Formula, System, Functional, Remark, Result
interstitial hydrogen in amorphous indium gallium zinc oxide (In:Ga:Zn = 10:1:1), 177-atom sample no. 6, DD-PBE0 + transition-state theory with r2SCAN prefactors, "a learned potential made the glass; the activation energy is too high, to judge by measurements", log10 of the defect diffusion coefficient in cm²/s for charge state +1 at 100 °C -16.9; log10 of the defect diffusion coefficient in cm²/s for charge state +1 at 200 °C -13.6; log10 of the defect diffusion coefficient in cm²/s for charge state +1 at 300 °C -11.5
H_i in a-Sn-Zn-O (Sn:Zn = 1:1), 155-atom sample no. 5, HSE06 + transition-state theory with r2SCAN prefactors, "a learned potential made the glass; the activation energy is too high, to judge by measurements on In-Ga-Zn oxides", log10 of the defect diffusion coefficient in cm²/s for charge state +1 at 100 °C -17.7; log10 of the defect diffusion coefficient in cm²/s for charge state +1 at 200 °C -14.3; log10 of the defect diffusion coefficient in cm²/s for charge state +1 at 300 °C -12.1; log10 of the defect diffusion coefficient in cm²/s for charge state +1 at 400 °C -10.6